formula	system	method	remark	impurity segregation energy with respect to a substitutional lattice site in bulk NiSi (negative if bound) [eV]
substitutional Sb on an Si site at the coincidence interface between Pnma NiSi(010) and bilayer graphene	substituting for Si 1.3 Å from the interface plane, one solute atom per 1.13 nm², matched at 4:21 surface cells, rotated by 12.6°, graphene strained by 2.4% and 1%	r2SCAN+rVV10	not checked against measurements; an idealized interface, with no sites tried inside the graphene	-1.70
Si-site Mn at the (101) twin boundary in NiSi (MnP structure type)	Si-site substitution at the loosest site, GB area per solute 1.01 nm²	r2SCAN meta-GGA	not checked against measurements	-0.38